DFT results

cubic Mg3NiO4 (magnesium nickel oxide) (space group Pm-3m, No. 221) by rigid-ion Morse (force field) (remark: not the ground state) → MgO–NiO mixing energy (Fm-3m endmembers as reference) 1.286 meV atom⁻¹
tetragonal MgNiO2 (magnesium nickel oxide) (space group P4/mmm, No. 123) by rigid-ion Morse (force field) → MgO–NiO mixing energy (Fm-3m endmembers as reference) 1.704 meV atom⁻¹